| compound | system | theory | remark | energy required to fully detach neutral F without re-optimisation of any atomic positions [eV] |
|---|---|---|---|---|
| hydroxylated monoclinic HfO2(-111), with 2.3 terminal OH and 2.3 bridging OH per nm², then modified (added HF: 0.8 per nm²) | recoil ejection of F from the surface, kick along the outward normal to the F atom, which has 1 F-Hf bond to the surface and lies 0.16 Å below the highest atom, 1.31 nm² cell at 0 K | HSE06 on r2SCAN geometries | not checked against measurements | 7.01 |